| Crystal | Symmetry | Case | Functional | Result |
|---|---|---|---|---|
| TiMo2W3PtAl | No. 1 | - | r2SCAN meta-GGA | K0 253 GPa |
| zirconium diselenide | No. 186 | two-dimensional crystal, thickness 1 layer | r2SCAN+rVV10 | energy of cleavage 0.27 J m⁻² |